First-principles data

When MgAl2S4 [I-4] is calculated with HSEsol, the ΔEf is -1.34 eV atom⁻¹.
When Li4SiO4 [P-43n] is calculated with the Bethe-Salpeter equation (on r2SCAN's bands), the S1 exciton binding energy (BSE) is 1.325 eV, the energy offset ΔE of the lowest optically bright exciton from the lowest singlet state is 372 meV, the energy of the first non-dark singlet exciton relative to the lowest singlet is 197 meV, the total oscillator strength of the first bright excitonic transition is 0.31 per nm³, the oscillator strength of the first bright exciton along its strongest polarization direction is 0.3 per nm³ and the E(S1) − E(T1) is 265.0 meV.
When Be2PO2F5 [P1] is calculated with DFT (PBE), the crystal density is 1.26 g/cm^3, the signed distance to the hull of all other phases (positive above) is 39 meV per atom and the cohesive energy is 5.13 eV atom⁻¹.
We ran r2SCAN meta-GGA on Li2RhO3 [C2/m] (remark: the magnetic order is undecided) and found that its largest site-resolved magnetic moment is 0.55 μ_B, its magnetic polarization J is 0.22 T, its absolute spin polarisation at the Fermi level is 100 % and its lowest energy among non-FM spin configurations, referenced to FM is 2 meV per magnetic atom.
When α-CrF4 is calculated with r2SCAN meta-GGA, the conduction-band-edge exchange splitting ΔEex is 0.00 eV.
We ran HSE06 hybrid DFT on enargite-type Cu3PS4 and found that its net spin moment is 0.00 Bohr magnetons per atom.
When Tc3Rh [Pmmn] is calculated with r2SCAN meta-GGA, the shear modulus of elasticity is 171 GPa and the Young's modulus E is 435 GPa.
When ZrVCrIn [F-43m] (double counting: fixed, kelvin: 600) is calculated with PBEsol+DMFT at 600 K with a fixed double counting, the relative DMFT spectral weight of the magnetic ions at the poorer gap edge (taken as 0 for no gap or a gap set by a wide band) is 0.0 %.
When LiSn2Te3 [P3_112] is calculated with r2SCAN meta-GGA, the crystal density is 5.89 g/cm^3, the signed distance to the hull of all other phases (positive above) is 14 meV per atom, the cohesive energy is 2.95 eV atom⁻¹ and the D(EF) is 0.54 per eV per atom.
When Ti4VW4 [I4/mmm] is calculated with r2SCAN meta-GGA, the ΔEf is 0.03 eV atom⁻¹.
We ran PBE0 on Li2BeGeO4 [I-4] and found that its average volume per atom is 9.3 Å^3/atom.
We ran r2SCAN+rVV10 on Cr3Ni2Si [I41/a] and found that its crystal density is 6.72 g/cm^3, its signed distance to the hull of all other phases (positive above) is 67 meV per atom, its cohesive energy is 4.52 eV atom⁻¹ and its D(EF) is 0.55 per eV per atom.
When ReMnSi [Pnma] is calculated with r2SCAN with spin-orbit coupling in second variation, the orbital magnetic moment of the most magnetic atom (r2SCAN) is 0.065 μ_B.
When Ni2PdBr6 [C2/m] is calculated with r2SCAN+rVV10, the ΔEf is -0.57 eV atom⁻¹.
We ran r2SCAN+U on KMn4NCl6 [P-42_1m] and found that its average volume per atom is 25.1 Å^3/atom.
We ran DFT (PBE) on Cs2SO4 [P-3m1] and found that its theoretical band-gap energy is 4.63 eV.
When Li2CoO3 [C2/m] is calculated with r2SCAN meta-GGA, the crystal density is 4.22 g/cm^3, the signed distance to the hull of all other phases (positive above) is -19 meV per atom and the cohesive energy is 4.48 eV atom⁻¹.
When ThMn2Be2 [I4/mmm] is calculated with r2SCAN meta-GGA, the crystal density is 7.31 g/cm^3, the signed distance to the hull of all other phases (positive above) is 148 meV per atom, the cohesive energy is 4.00 eV atom⁻¹ and the D(EF) is 0.89 per eV per atom.
When Sc2IrCu [Fm-3m] is calculated with DFT (PBE), the ΔEf is -0.70 eV atom⁻¹.
When Li2AgF6 [C2/m] is calculated with r2SCAN meta-GGA, the theoretical min. direct gap is 0.61 eV.
We ran r2SCAN meta-GGA on K2MgSnO4 [P2/m] and found that its crystal density is 4.40 g/cm^3 and its signed distance to the hull of all other phases (positive above) is 11 meV per atom.
We ran r2SCAN meta-GGA on Mn3Ru3AlAs2 [P-62m] and found that its average volume per atom is 14.5 Å^3/atom.
We ran r2SCAN meta-GGA on MgTiRh6B [F-43m] and found that its average volume per atom is 13.5 Å^3/atom.
We ran DFT (PBE) on EuPt2In [Pnma] and found that its largest site-resolved magnetic moment is 6.66 μ_B, its magnetic polarization J is 0.88 T, its absolute spin polarisation at the Fermi level is 63 % and its lowest energy among non-FM spin configurations, referenced to FM is 4 meV per magnetic atom.